Ba3Sc2Cu2O5S2 [I4/mmm] (-0.75% uniaxial strain along [001]) was studied in r²SCAN+D3(BJ)-ATM (remark: without LO-TO splitting), where its top zone-centre optical mode equals 726 cm⁻¹.
Within PET-OMat-S (machine-learned potential), In$_3$Al$_2$P$_4$Sb [R3m] (remark: without LO-TO splitting) is found to have a top zone-centre optical mode of 418 cm⁻¹.
Within PBEsol, MoPt$_3$ [I4/mmm] (remark: without LO-TO splitting) is found to have a top zone-centre optical mode of 185 cm⁻¹.
Zn$_2$Pb$_2$SnS$_5$ [R3m] was studied in PBEsol (remark: without LO-TO splitting), where its top zone-centre optical mode equals 261 cm⁻¹.
HfW [Fd$\bar{3}$m] was studied in PET-OMAD-S (machine-learned potential) (remark: without LO-TO splitting), where its top zone-centre optical mode equals 172 cm⁻¹.
Within PBEsol, Mg$_3$Zn$_3$SnO$_8$ [C2/m] (at the lattice parameters of Mg$_3$Zn$_3$GeO$_8$) (remark: without LO-TO splitting) is found to have a top zone-centre optical mode of 607 cm⁻¹.
Y3As2 [R-3m] was studied in r2SCAN (remark: without LO-TO splitting), where its top zone-centre optical mode equals 204 cm⁻¹.
Within r2SCAN, PbZn$_3$Se$_3$Te [P3m1] (remark: without LO-TO splitting) is found to have a top zone-centre optical mode of 207 cm⁻¹.
Hf$_3$TaN [Pm$\bar{3}$m] was studied in SOGGA (remark: without LO-TO splitting), where its top zone-centre optical mode equals 554 cm⁻¹.
Within rVV10, Ti$_2$S$_3$Se [P$\bar{3}$m1] (remark: without LO-TO splitting) is found to have a top zone-centre optical mode of 350 cm⁻¹.
Within SevenNet-0 (machine-learned potential), GaAl$_6$Sb$_4$As$_3$ [R3m] (remark: without LO-TO splitting) is found to have a top zone-centre optical mode of 321 cm⁻¹.
Ag7Sn [Fm-3m] (+1.5% biaxial strain in the (111) plane, other dimensions held) was studied in GFN1-xTB (tight binding) (remark: without LO-TO splitting), where its top zone-centre optical mode equals 176 cm⁻¹.